compound; symmetry; system; theory; remark; result
K4SeS; R-3m; -; r2SCAN with independent particles and HSE06's gap, at 589 nm; -; "birefringence at 589 nm (if below the direct band gap) 0.001; n at 589 nm (for ħω < direct E_g) 1.86"
TiGeSb; P4/nmm; -; r²SCAN; -; intrinsic resistivity at 300 K 25.1 μΩ cm
orthorhombic CsBi₂ClF₆; Cmcm; -; HSE06; -; calculated band gap 5.90 eV
trigonal Li₂Pt₃Al₆; P3̄m1; -; r²SCAN; -; "lowest principal plasma energy 5.72 eV; solar absorptance of a flat surface 24 %; quasi-static Q_LSPR (−ε_1/ε_2) at 633 nm 4.09; optical reflectance for 633 nm light 87 %; light transmittance τ_v of a layer of thickness 10 nm under daylight illumination 74 %"
rhombohedral CsK₂Au₃Bi₂; R3̄m; -; r2SCAN+rVV10; -; "maximum eigenvalue of the hole effective-mass tensor 0.53 m0; separation ΔE between the top valence band and the next lower band at the hole band edge 0.49 eV; minimum CB to CB+1 separation ΔE_min around the CBM 0.77 eV; minimum splitting between the top two valence bands near the VBM 0.22 eV; average effective mass of the heavier carrier 0.35 m0; e–h directional contrast 10.5"
rhombohedral yttrium amide (Y(NH₂)₃); R3c; -; r²SCAN; -; atomic volume 10.3 Å^3/atom
hexagonal TlScO₂; P6₃/mmc; -; r²SCAN; -; bulk modulus 112 GPa
orthorhombic LiCuZrS₃; Cmc2₁; gap: HSE06, wavelength: 589, thickness: 500; r2SCAN+rVV10 with independent particles and HSE06's gap, at long wavelengths; -; "zero-frequency IPA refractive index n(0) 2.84; IPA birefringence Δn(0) in the static limit 0.394"
monoclinic GeNb₂O₆; Cc; -; r²SCAN; -; atomic volume 12.7 Å^3/atom
hexagonal strontium telluride (SrTe); P6₃/mmc; -; r2SCAN with independent particles and HSE06's gap, where absorption reaches 1 per μm; by direct transitions alone, 0.60 eV above the indirect gap; optical absorption edge taken at α = 1 μm⁻¹ 3.24 eV
double perovskite K₂NaAlH₆; -; -; HSE06+D3; -; formation energy from the elements -0.36 eV per atom
cubic RbTl₃Br₄; Pm3̄m; -; an optimally tuned hybrid with spin-orbit coupling; -; calculated band gap 3.47 eV
rhombohedral CdSnF₆; R3̄; -; r2SCAN, of the electrons alone, at long wavelengths; -; "refractive index (RI) 1.484; linear birefringence 0.018"
tetragonal Ca₂ScSi₂; P4/mbm; element: Sc; r²SCAN; -; "main component V_zz of the scandium EFG tensor 5.91 10²¹ V/m²; scandium quadrupole asymmetry parameter 0.00; ⁴⁵Sc quadrupolar coupling constant C_Q 31.43 MHz; highest zero-field quadrupole resonance frequency of scandium-45 6.73 MHz"
ZrPdBi; F-43m; -; PBE; -; "ρ 9.61 g/cm^3; ΔE vs. competing phases 134 meV atom⁻¹; cohesive energy of the solid 4.57 eV per atom; DOS at E_F 0.77 per eV per atom"
LaRu2Si2; I4/mmm; -; isotropic Eliashberg theory in PBEsol; -; isotropic Migdal–Eliashberg critical temperature 0.0 K